Computed values

* Cr1 Ru3 in Pm-3m: LAK formation energy per atom 0.3 eV atom⁻¹
* Si2H4O2SSe in Pc: rVV10 formation energy per atom -0.5 eV atom⁻¹
* Al1 Ga1 Mn2 in P4/mmm: SevenNet-0 (machine-learned potential) formation energy per atom -0.2 eV atom⁻¹
* Se2 Zr1 in R-3m: r2SCAN+rVV10 formation energy per atom -1.6 eV atom⁻¹
* As1 Cr1 Ti1 in P-62m: LDA (remark: doubtful: it includes the strain energy of another functional's geometry) formation energy per atom -0.7 eV atom⁻¹
* Nb2Ru2GeSi in Pmc21: OFR2 (remark: doubtful: it includes the strain energy of another functional's geometry) formation energy per atom -0.5 eV atom⁻¹
* Ag5 Al1 Mn1 in P4/mmm: r²SCAN formation energy per atom 0.1 eV atom⁻¹
* Ag2 Cs2 Se4 Zr1 in P1: r²SCAN formation energy per atom -1.1 eV atom⁻¹
* O2 Pb1 in Pnma: MACE-MPA-0 (machine-learned potential) formation energy per atom -1.0 eV atom⁻¹ [experiment: O2 Pb1 (P42/mnm): formation enthalpy = -274.47 kJ/mol (298 K)]
* Rh2CoAl3 in P4/mmm: OFR2 (remark: doubtful: it includes the strain energy of another functional's geometry) formation energy per atom -0.9 eV atom⁻¹
* Co1 Ni6 Pt1 in Pmm2: PBEsol formation energy per atom 0.0 eV atom⁻¹
* Se4 W1 Zr1 in Cmm2: rev-vdW-DF2 formation energy per atom -0.8 eV atom⁻¹
* Ge2 Pt2 Si1 in R3m: HSE06 (remark: doubtful: it includes the strain energy of another functional's geometry) formation energy per atom 0.1 eV atom⁻¹
* Al2 Co1 Ir1 in P4/mmm: PBEsol formation energy per atom -0.8 eV atom⁻¹
* Cu3Ge in I4/mmm: RPA@PBEsol (remark: doubtful: it includes the strain energy of another functional's geometry) formation energy per atom 0.0 eV atom⁻¹
* Al3 B2 In1 N6 in P1: PBEsol formation energy per atom -1.0 eV atom⁻¹